Computed values

corundum (Al<sub>2</sub>O<sub>3</sub>), (Ge<sub>Al</sub> + C<sub>Al</sub>) complex, charge +1, spin 1/2, about C3 symmetry, nucleus: Al with 6 O at 1.84 to 1.97 Å, 2.84 Å from the atom with the most spin, mean of 3 alike
functional: HSE
remark: the isotropic part lacks core polarization
principal ²⁷Al hyperfine coupling of smallest magnitude: 1.44 MHz
principal ²⁷Al hyperfine coupling of second-largest magnitude: 1.52 MHz
²⁷Al principal hyperfine constant A<sub>ii</sub> (largest in magnitude): 4.36 MHz

amorphous GaZnO_x (Ga/Zn = 2/1), Ga atom (bonded to 4 O; 3.50 Å from the defect) at interstitial H (charge +1; as a hydroxyl; nearest metals Zn at 2.4 Å, Ga at 2.4 Å, Ga at 2.6 Å, Zn at 2.6 Å and Ga at 2.8 Å)
functional: r²SCAN
remark: such values missed their lab check; a learned potential made the glass; includes a lasting rearrangement of the glass
nuclear quadrupole coupling constant C_Q of ⁷¹Ga: 16.3 MHz
η<sub>Q</sub>: 0.10

Sn5 supported on trimethylsilylated α-cristobalite SiO<sub>2</sub>(101) with OSiMe3 and OH surface densities of 2.4 and 2.4 nm⁻², respectively, most stable configuration found, no reaction with the surface
functional: GGA-PBEsol
remark: the same calculation in r2SCAN+rVV10 missed its lab check; may include a change of the surface itself; the program warned about an electronic state; a cluster changed between flat and heaped in this method; the flat form isn't level
E<sub>bind</sub> per atom, free-atom reference (positive = stable): 2.73 eV

monoclinic HfO<sub>2</sub>, (Li<sub>i</sub> + Sr<sub>Hf</sub>) complex, μ<sub>tot</sub>(q = 0) = 1 μB, μ<sub>tot</sub>(q = -1) = 0 μB, q = -1 in a metastable atomic configuration
functional: HSE
remark: one charge is never the lowest (negative U); such values missed their lab check
effective phonon energy at charge 0, 0/-1 configuration coordinate: 23 meV
E<sub>rel</sub> (q = -1, from the q = 0 geometry): 1.66 eV
Huang-Rhys parameter for charge state -1, from the relaxed geometry of charge state 0: 60
effective phonon energy at charge -1, 0/-1 configuration coordinate: 24 meV
luminescence band width at 0 K for capture of an electron by the defect with charge 0: 0.57 eV

MgO in Fm-3m, Cd on Mg's site, net spin 1 μB at charge +1 and 0 μB at charge 0
functional: DD-r2SCAN
remark: such values missed their lab check
E<sub>em</sub>^vert (e⁻ capture, initial q = +1): 6.58 eV
Franck-Condon photoionization energy for electron release from charge 0: 8.47 eV
E<sub>em</sub>^vert (h⁺ capture, initial q = 0): 0.16 eV
vertical photoionisation energy for hole release from charge state +1: 2.04 eV

Si(100)-(2×1), with one OH and one H on each dimer, and every OH on the same side of the row, reaction O-H* + Zr(NMe2)4 → O-Zr(NMe2)3* + HNMe2 (first ligand exchange), 1.18 nm² cell
functional: RPBE//r2SCAN+rVV10
remark: not checked against measurements
pre-reaction adsorption energy (negative = energetically favorable): 0.57 eV

PH3 adsorbed on hydroxylated monoclinic ZrO2(-111), with 2.3 terminal OH, 2.3 bridging OH and 2.3 H2O per nm², coverage 0.75 per nm², intact
functional: r2SCAN+rVV10
remark: not checked against measurements
adsorption energy (negative if bound): -0.65 eV

fluorinated rutile SnO2(110), with 9.3 F per nm², reaction SnI* + 3 F* → Sn vacancy + SnF3I(g) at a top Sn atom (originally bonded to 5 O and 1 F), 1.29 nm² cell
functional: r2SCAN+rVV10
remark: not checked against measurements; sensitive to the slab's thickness
desorption energy (E<sub>des</sub>) of the etch product: 5.64 eV